InGaZnO4 (amorphous), O atom (bonded to 3 In at 2.07 to 2.21 Å), no defects, quench #6 / DFT (r2SCAN) (remark: such values missed their lab check; a learned potential made the glass) / NQCC C_Q for ¹⁷O: 4.27 MHz / electric-field-gradient (EFG) asymmetry η: 0.54
gas-phase reaction WO2(NMe2)2 → WO2(NMe2) + NMe2 / a collision-limit estimate on CCSD(T)//PBE0-D3(BJ) (remark: not checked against measurements) / log₁₀ of the upper-bound high-pressure-limit rate coefficient in s⁻¹ at 200 °C: -20.5 / log₁₀ of the upper-bound high-pressure-limit rate coefficient in s⁻¹ at 300 °C: -13.4 / log₁₀ of the upper-bound high-pressure-limit rate coefficient in s⁻¹ at 400 °C: -8.5
one Co atom on free-standing monolayer 1H-WSe2 with a vacancy of one W and three of its Se neighbours (cut from the upper face) / r2SCAN+rVV10 (remark: this method missed its lab check) / binding energy at the global-minimum site with respect to the free atom, positive if bound: 4.98 eV / transition-state energy relative to the isolated atom, for passage through the sheet: -4.78 eV / lowest-energy-site energy with respect to bulk cobalt: -0.09 eV / relative energy of the pass-through transition state (zero: Co atom in its bulk): 0.11 eV / energy at the most stable site relative to an adatom on the pristine sheet: -3.27 eV / ETS for penetration vs. adatom on the pristine sheet: -3.07 eV
monoclinic HZO in Pc, Co_Hf, μ_tot(q = -1) = 4 μB, μ_tot(q = -2) = 3 μB / DFT (r2SCAN) (remark: such energies were too low in their lab check) / vertical luminescence energy for conduction-band electron capture, initial defect charge -1: 1.83 eV / E_opt (vertical), electron photoionization to the conduction band from charge -2: 3.69 eV
interstitial O in amorphous In-Zn-O with an In/Zn atomic ratio of 2/1, at the position where it settles into a peroxide moiety at charge 0, one O bridging In atoms at 2.17 and 2.18 Å, the other bridging In atoms at 2.14 and 2.26 Å / DD-PBE0 (remark: a learned potential made the glass; not checked against measurements, and a related check on crystals missed; a single hole may be bound too weakly; one site in one model) / (0/-) acceptor level below the conduction band: 0.49 eV / (-/2-) double acceptor level below the conduction band: 1.27 eV / (0/-) acceptor level above the valence band: 2.14 eV / (-/2-) double acceptor level above the valence band: 1.36 eV
aqueous conversion of [TiCl(OH)4]⁻ (trigonal bipyramidal, singlet) to [TiOCl(OH)2]⁻ (tetrahedral, singlet), stoichiometry completed with H₂O(l) / PBE0-D3(BJ)/SMD//B3LYP-D4 with no outer waters (remark: not checked against measurements) / Gibbs energy change under standard-state conditions at 25 °C: -4.9 kJ mol⁻¹
Ge(100)-(2×1) surface made up of H–Ge–Ge–OH dimers with all OH groups on one side of the row, band of the antisymmetric deformation of CH3 bonded to C (mixed with the scissor of CH2 bonded to C and N; 6 modes per cell) at the reacting site after the step O-H* + Hf(NEtMe)4 → O-Hf(NEtMe)3* + HNEtMe, cell covering 1.3 square nanometres / r2SCAN+rVV10 (remark: the product may have lower forms) / ω_harm (intensity-weighted mean): 1474 cm-1 / harmonic frequency with H replaced by D: 1060 cm-1
β-Si3N4 in P63/m, B on Si's site, net spin 1 μB at charge 0 and 0 μB at charge -1 / DD-r2SCAN / offset ΔQ of the potential energy curve minima for charge states 0 and -1: 1.30 amu^½ Å / largest atomic displacement between the 0 and -1 charge states: 0.17 Å
cubic Ni2VGa in Fm-3m, geometry optimized at the r²SCAN level / r2SCAN with spin–orbit coupling (remark: the lattice has imaginary phonons at 295 K in one or more functionals) / ⟨vF⟩: 2.94 ×10⁵ m/s
atomic Br adsorbed on bare anatase TiO2(101), coverage 0.86 per nm² / r2SCAN+rVV10 / surface preparation energy (distortion to the adsorption geometry): 0.12 eV / adsorbate-surface interaction energy relative to the deformed fragments: -0.69 eV / change in nonlocal dispersion energy on adsorption: -0.15 eV / zero-point energy change upon adsorption (ΔZPE): 0.01 eV / top harmonic vibrational wavenumber of the adsorbate: 105 cm-1
the gas-phase dissociation SiFBrI2 → SiBrI2 + F / CCSD(T)//ωB97X-D3(BJ) (remark: not checked against measurements) / bond dissociation energy at 0 K: 6.26 eV
gas-phase protolysis Ru(C2H5)Cp(CO)2 + HI → Ru(C2H5)I(CO)2 + CpH / transition-state theory with Eckart tunneling on PBE0-D3(BJ)//ωB97X-D3(BJ) (remark: the same calculation in ωB97M-V missed its lab check on rates) / log10 rate constant (cm3 molecule-1 s-1, 100 °C, high-P limit): -28.0 / log10 rate constant (cm3 molecule-1 s-1, 200 °C, high-P limit): -25.0 / log10 rate constant (cm3 molecule-1 s-1, 300 °C, high-P limit): -23.1 / log10 rate constant (cm3 molecule-1 s-1, 400 °C, high-P limit): -21.7